MoSi2 [I4/mmm, No. 139], 0.2 atomic percent excess silicon
functional: PBEsol + transition-state theory with r2SCAN vibrations
remark: the same calculation in r2SCAN missed its lab check on diffusion in compounds; a lower path may exist; may not be converged with the cell's size
activation energy for net-transport (non-tracer) diffusion of whole formula units along the c axis at 300 °C: 6.43 eV
base-10 logarithm of the formula-unit diffusion coefficient for net, non-tracer transport parallel to c, in cm²/s, at 100 °C: -88.7
base-10 logarithm of the formula-unit diffusion coefficient for net, non-tracer transport parallel to c, in cm²/s, at 300 °C: -58.3
base-10 logarithm of the formula-unit diffusion coefficient for net, non-tracer transport parallel to c, in cm²/s, at 400 °C: -49.9